Computed values

[PET-OMAD-S+D3(BJ) (machine-learned potential)] CrSi2 (P6422), (0001) surface, 10.5 Å film: surface energy = 2.78 J/m^2
[GGA-PBEsol] Co4Rh (I4/m, tetragonal), (110)-oriented surface, 11.9 Å thick film: mean nearest-neighbour (NN) spacing = 2.410 angstrom, separation of the film's two opposite outermost atomic planes = 10.81 angstrom, min. internuclear distance = 2.351 angstrom
[WC] Al9Nb3Ti4 (P4/mmm, tetragonal): density of states N(E) averaged over approximately EF ± 0.4 eV = 0.639 states/eV per atom
[GGA-PBE] orthorhombic tridymite (SiO2) (C2221), neutral O vacancy (site 3 of 3), 36-atom cell: calculated largest energy gap near the Fermi level = 5.369 eV, calculated E_LUMO − E_HOMO = 5.369 eV; vs observed: undoped SiO2 (amorphous, fused silica): band gap 9.0 eV (298 K)